Computed values

LDA predicts that hcp Cd (+2% biaxial strain in the (0001) plane) (remark: doubtful) has a mean Fermi velocity of 12.40 10⁵ m/s and an energy relative to the unstrained cell of 5.368 meV/atom.

r2SCAN predicts that HfNbN2 (P-6m2, #187) (remark: doubtful) has a mean Fermi velocity of 4.656 10⁵ m/s.

PBE gives L12 YIn3 (remark: doubtful) a mean Fermi velocity of 6.619 10⁵ m/s.

r2SCAN predicts that B2 LiAg (remark: doubtful) has a mean Fermi velocity of 10.57 10⁵ m/s.

LDA gives ordered TiSe0.5S0.5 (Imm2, #44) (+0.75% biaxial strain in the (100) plane) a mean Fermi velocity of 2.347 10⁵ m/s, an energy relative to the unstrained cell of 1.525 meV/atom and a mean in-plane stress, positive in tension of 2.230 GPa.

revTPSS predicts that CoMo (Pm-3m, #221) (on the lattice of WMo) (remark: doubtful) has a mean Fermi velocity of 4.034 10⁵ m/s.

PBE predicts that hexagonal close-packed Ir (+1.5% biaxial strain in the (11-20) plane) (remark: doubtful) has a mean Fermi velocity of 5.098 10⁵ m/s.

PBE predicts that CoNiCuAl (P4mm) (on the lattice of IrNiCuAl) (remark: doubtful) has a mean Fermi velocity of 2.474 10⁵ m/s.

PBE predicts that Pd3Ir (Pm-3m, #221) (remark: doubtful) has a mean Fermi velocity of 3.088 10⁵ m/s.

LDA predicts that NiFe (R-3m, #166) (remark: doubtful) has a mean Fermi velocity of 3.175 10⁵ m/s.

SCAN gives PdAu3 (Pm-3m) (on the lattice of NiAu3) (remark: doubtful) a mean Fermi velocity of 10.05 10⁵ m/s.

LDA predicts that A7 Sb (at 8 GPa) has a mean Fermi velocity of 6.893 10⁵ m/s.

PBE gives Heusler FeCo2Ge (Fm-3m) (at 5 GPa) a mean Fermi velocity of 2.731 10⁵ m/s and a largest spin moment on one atom of 2.809 μB.

PBE gives TiTaRu2 (P4/mmm) (+0.5% biaxial strain in the (001) plane) a mean Fermi velocity of 3.041 10⁵ m/s.

r2SCAN predicts that InGaNSb (R3m, #160) (-2.4% uniaxial strain along [0001], other dimensions held) (remark: doubtful) has a mean Fermi velocity of 5.011 10⁵ m/s.

PBE predicts that Ru (P63/mmc, #194) has a mean Fermi velocity of 5.019 10⁵ m/s.